{"formula": "InPo", "sg": "R3m", "xc": "HSE", "theoretical layer band gap [eV]": 1.65}
{"formula": "Cd2ZrF8·6H2O", "sg": "C2/c", "xc": "HSE", "theoretical layer band gap [eV]": 6.96}
{"formula": "KAg2MnBr8", "sg": "P-1", "xc": "HSE", "theoretical layer band gap [eV]": 0.17}
{"formula": "triniobium octabromide", "sg": "P-3m1", "xc": "r²SCAN+rVV10", "theoretical layer band gap [eV]": 0.62, "theoretical layer least direct gap within one spin [eV]": 0.88}
{"formula": "Ta2NbSe2S4", "sg": "Cm", "xc": "HSE", "theoretical layer band gap [eV]": 0.50}
{"formula": "SnGe2F8", "sg": "C2/m", "xc": "HSE", "theoretical layer band gap [eV]": 4.90}
{"formula": "SnGeS2", "sg": "P21/m", "xc": "r²SCAN+rVV10", "theoretical layer band gap [eV]": 1.70, "theoretical layer least direct gap [eV]": 1.95, "theoretical layer band gap with spin-orbit coupling [eV]": 1.68}
{"formula": "bismuth sesquioxide", "sg": "Pbcn", "xc": "HSE", "theoretical layer band gap [eV]": 3.98}